First-principles data

Task: estimate the r2SCAN meta-GGA result for Mg at the fcc Cu Σ5 (310)[001] symmetric tilt GB (one solute atom per 0.81 nm²) (remark: not checked against measurements).
Answer: free-surface segregation energy from a substitutional site in bulk Cu (negative if bound) (solute left where the cleavage finds it) -0.74 eV